Simulation summary

Crystal; Symmetry; Method; Result; observed
monoclinic Bi3SbS6; Cm; r2SCAN+rVV10; "density 5.89 g/cm³; energy above competing phases 52 meV/atom; cohesive energy 3.26 eV/atom"; -
monoclinic AgCuReCl6; P21; optB86b-vdW; "density 4.68 g/cm³; energy above competing phases 54 meV/atom"; -
monoclinic Ti2AgC; P21/m; DFT (r2SCAN); "density 6.39 g/cm³; energy above competing phases 29 meV/atom; cohesive energy 5.51 eV/atom; states at Fermi level 0.58 per eV per atom"; -
orthorhombic TiNiSi; -; DFT (r2SCAN); "density 5.76 g/cm³; energy above competing phases -82 meV/atom; cohesive energy 5.52 eV/atom; states at Fermi level 0.12 per eV per atom"; -
orthorhombic Ba3Pd2Te; Cmmm; r2SCAN+rVV10; "density 5.73 g/cm³; energy above competing phases 140 meV/atom; cohesive energy 3.95 eV/atom; states at Fermi level 0.18 per eV per atom"; -
monoclinic Co2Sn3Te3; P21/c; r2SCAN+rVV10; "density 7.55 g/cm³; energy above competing phases 8 meV/atom; cohesive energy 3.72 eV/atom"; CoSn1.5Te1.5 (alloy, trigonal, R-3): density = 7.5 g/cm³ (calculated from X-ray cell)
monoclinic AcCu7W8O32; C2; r2SCAN+U; "density 7.93 g/cm³; energy above competing phases 43 meV/atom; states at Fermi level 0.19 per eV per atom"; -
monoclinic Rb3Sr2NbO6; C2/m; r2SCAN+rVV10; "density 5.01 g/cm³; energy above competing phases 27 meV/atom; cohesive energy 5.10 eV/atom"; -
monoclinic CsTi2W5Si14N28; Pm; DFT (r2SCAN); "density 4.86 g/cm³; energy above competing phases 33 meV/atom; cohesive energy 6.14 eV/atom; states at Fermi level 0.11 per eV per atom"; -
trigonal Hf2Zr2HgC3Bi2; P-3m1; DFT (r2SCAN); "density 10.29 g/cm³; energy above competing phases 2 meV/atom; cohesive energy 5.98 eV/atom; states at Fermi level 0.14 per eV per atom"; -
tetragonal SrNdGaO4; I4mm; DFT (r2SCAN); density 6.68 g/cm³; -
cubic LaPtSb; F-43m; DFT (r2SCAN); "density 9.47 g/cm³; energy above competing phases 43 meV/atom; cohesive energy 5.35 eV/atom"; -